First-principles data

Compound & Case & Functional & Remark & Atoms-in-molecules charge of Ag in the pre-migration state [e] & net spin moment at the start of migration [Bohr magnetons] & Minimum Ag–neighbour separation at the beginning of the migration path [Å] & E$_{strain}$ of the glass (initial state of migration) [eV] \\
\hline
silver interstitial in amorphous HfSiO$_{4}$ & charge state q = 0, arithmetic mean over cells & DFT (r2SCAN) & a learned potential made the glass & 0.31 & 1 & 2.47 & 1.07 \\